First-principles data

compound, space group, functional, remark, magnetization M [μB per atom], measured
KBeAs, "C2/m, #12", DFT-r2SCAN, -, 0.00, -
corundum-type Ti₂O₃, "R-3c, #167", DFT-r2SCAN, -, 0.00, -
Y₃MgOs₂Ir₂, "P4/mmm, #123", DFT-r2SCAN, the magnetic order is undecided, 0.00, -
ScZrTiOs2Ir, P4mm, DFT-r2SCAN, -, 0.00, -
cementite-type Pd₃P, -, DFT-r2SCAN, -, 0.00, -
Ir4Be3Si, I4/mmm, DFT-r2SCAN, -, 0.00, -
BaCuAlSi₂S₇, "P6₁, #169", DFT-r2SCAN, -, 0.00, -
Ti₉Re₇Ni₂, "P-31m, #162", DFT-r2SCAN, -, 0.00, -
KTaO₃, "R-3, #148", DFT-r2SCAN, -, 0.00, -
Ni3Al, Fm-3m, DFT-r2SCAN, -, 0.00, "Ni3Al (L12, Pm-3m): saturation moment per atom = 0.0575 μB"
V₃B, "Cmcm, #63", DFT-r2SCAN, -, 0.00, -
Ti₂GaN MAX phase, -, DFT-r2SCAN, -, 0.00, -
HoCoNi₂B₂, "Cmmm, #65", DFT (LDA), 4f moments left out, 0.00, -
HgTh₆Te₅, "P4/mmm, #123", r²SCAN+rVV10, -, 0.00, -
Zr₂Ta₃Re, "P6₃/mmc, #194", DFT-r2SCAN, -, 0.00, -
Hf₂AlN, "R-3m, #166", DFT-r2SCAN, -, 0.00, -